DFT results

compound; space group; system; method; result; measured
C; -; 2D slab; PET-OMAD-S (machine-learned potential); mean in-plane Young's modulus of the sheet 333.1 N/m; -
HfSiO₄; P2₁/c, No. 14; -; DFT (PBE); "density 7.354 g/cm³; mean distance to the nearest neighbour 1.840 Å; lattice constant a 5.350 Å; lattice constant b 4.586 Å; lattice constant c 5.336 Å; β of the conventional cell 111.1 °"; HfSiO4 (zircon type (hafnon), I41/amd): density = 6.97 g/cm³ (synthetic)
CdZnTe₂; P3m1, No. 156; -; DFT (r2SCAN); theoretical smallest direct gap 1.222 eV; -
TaSiAs; P4/nmm, No. 129; -; DFT (PBE); density of states within about 0.4 eV of the Fermi level 0.250 states/eV per atom; -